DFT results

Y8Ag2Ga [C2/m] by r²SCAN => Ag-site Vzz -10.3 ×10²¹ V/m², ηQ(Ag) 0.54, Ga-site Vzz 1.56 ×10²¹ V/m², ηQ(Ga) 0.96, abs(CQ) for Ga 6.46 MHz, highest Ga NQR frequency 3.69 MHz
SbICl6 [P-1] by r2SCAN+rVV10 => Sb-site Vzz 18.7 ×10²¹ V/m², ηQ(Sb) 0.08, abs(CQ) for Sb 246 MHz, highest Sb NQR frequency 73.6 MHz, I-site Vzz 196 ×10²¹ V/m², ηQ(I) 0.04
Y4CuGe8 [Pmm2] by r²SCAN => Cu-site Vzz 0.78 ×10²¹ V/m², ηQ(Cu) 0.14, abs(CQ) for Cu 4.15 MHz, highest Cu NQR frequency 2.08 MHz
MgHfPd6 [P4/mmm] by r²SCAN => Mg-site Vzz 0.15 ×10²¹ V/m², ηQ(Mg) 0.00, abs(CQ) for Mg 0.730 MHz, highest Mg NQR frequency 0.219 MHz, Hf-site Vzz -1.46 ×10²¹ V/m², ηQ(Hf) 0.00
Cs3Cd2PaO6 [P-3m1] by r²SCAN => Cd-site Vzz 36.5 ×10²¹ V/m², ηQ(Cd) 0.00, Pa-site Vzz -17.5 ×10²¹ V/m², ηQ(Pa) 0.00, O-site Vzz 5.66 ×10²¹ V/m², ηQ(O) 0.21
Zr9C2N4 [P-3c1] by r²SCAN => C-site Vzz 0.29 ×10²¹ V/m², ηQ(C) 0.00
Sr2Au2Al [C2/c] by r²SCAN => Sr-site Vzz 5.07 ×10²¹ V/m², ηQ(Sr) 0.77, abs(CQ) for Sr 37.4 MHz, highest Sr NQR frequency 5.92 MHz, Al-site Vzz -0.90 ×10²¹ V/m², ηQ(Al) 0.16
RbLaMnWO6 [P2_1] by r2SCAN+U => W-site Vzz -2.19 ×10²¹ V/m², ηQ(W) 0.49
SrLa2ZnO5 [I4/mcm] by r²SCAN => Sr-site Vzz -2.44 ×10²¹ V/m², ηQ(Sr) 0.00, abs(CQ) for Sr 18.0 MHz, highest Sr NQR frequency 3.00 MHz, La-site Vzz 5.71 ×10²¹ V/m², ηQ(La) 0.98
YCu2Sn2 [P2_1/m] by r²SCAN => Y-site Vzz 2.29 ×10²¹ V/m², ηQ(Y) 0.34
Ti2CoIr2AuAl2 [P-4m2] by r²SCAN => Ti-site Vzz -0.54 ×10²¹ V/m², ηQ(Ti) 0.20, abs(CQ) for Ti 3.23 MHz, highest Ti NQR frequency 0.689 MHz, Co-site Vzz 0.99 ×10²¹ V/m², ηQ(Co) 0.00
La4Mn3TiO12 [P-1] by r2SCAN+U => Ti-site Vzz 2.01 ×10²¹ V/m², ηQ(Ti) 0.45, abs(CQ) for Ti 12.0 MHz, highest Ti NQR frequency 2.51 MHz
NaEuTiNbO6F [Imma] by r²SCAN => F-site Vzz 1.02 ×10²¹ V/m², ηQ(F) 0.78
AgRhF5 [C2/c] by r²SCAN => Ag-site Vzz 4.63 ×10²¹ V/m², ηQ(Ag) 0.48, Rh-site Vzz -6.91 ×10²¹ V/m², ηQ(Rh) 0.66
Cu3B6O12·H2O [Fdd2] by r2SCAN+U => H-site Vzz 4.40 ×10²¹ V/m², ηQ(H) 0.09, abs(CQ) for H 0.304 MHz, highest H NQR frequency 0.235 MHz
Mg3CuAg4 [I4/mmm] by r²SCAN => Cu-site Vzz 0.27 ×10²¹ V/m², ηQ(Cu) 0.00, abs(CQ) for Cu 1.42 MHz, highest Cu NQR frequency 0.710 MHz, Ag-site Vzz 2.50 ×10²¹ V/m², ηQ(Ag) 0.89
C24H16Cl2CuN2O4 [P-1] by r2SCAN+rVV10 => N-site Vzz -5.75 ×10²¹ V/m², ηQ(N) 0.21, abs(CQ) for N 2.84 MHz, highest N NQR frequency 2.28 MHz, Cu-site Vzz -4.68 ×10²¹ V/m², ηQ(Cu) 0.15
Ba3Pd3Zn [C2/m] by r²SCAN => Zn-site Vzz 2.75 ×10²¹ V/m², ηQ(Zn) 0.36, abs(CQ) for Zn 8.11 MHz, highest Zn NQR frequency 2.38 MHz
RbTl2NbO4 [Pmn21] by r2SCAN+rVV10 => Nb-site Vzz -5.53 ×10²¹ V/m², ηQ(Nb) 0.16, abs(CQ) for Nb 42.8 MHz, highest Nb NQR frequency 7.11 MHz
RbYbO2 [R-3m] by r²SCAN => Rb-site Vzz -13.7 ×10²¹ V/m², ηQ(Rb) 0.00, abs(CQ) for Rb 44.4 MHz, highest Rb NQR frequency 22.2 MHz, O-site Vzz 0.61 ×10²¹ V/m², ηQ(O) 0.00
CaRuIrB2 [I-4m2] by r²SCAN => Ca-site Vzz -4.04 ×10²¹ V/m², ηQ(Ca) 0.00, abs(CQ) for Ca 3.98 MHz, highest Ca NQR frequency 0.854 MHz, Ru-site Vzz 13.6 ×10²¹ V/m², ηQ(Ru) 0.00
Li2SrSiSe4 [I-42m] by r²SCAN => Li-site Vzz 0.169 ×10²¹ V/m², ηQ(Li) 0.00, abs(CQ) for Li 0.164 MHz, highest Li NQR frequency 0.082 MHz, Sr-site Vzz -1.14 ×10²¹ V/m², ηQ(Sr) 0.00
Cu2Cr3SnS8 [R-3m] by r²SCAN => Cu-site Vzz -1.25 ×10²¹ V/m², ηQ(Cu) 0.00, abs(CQ) for Cu 6.65 MHz, highest Cu NQR frequency 3.32 MHz, Cr-site Vzz -0.53 ×10²¹ V/m², ηQ(Cr) 0.08
PdV2Se6 [C2/m] by r2SCAN+rVV10 => V-site Vzz 2.49 ×10²¹ V/m², ηQ(V) 0.09, abs(CQ) for V 3.13 MHz, highest V NQR frequency 0.669 MHz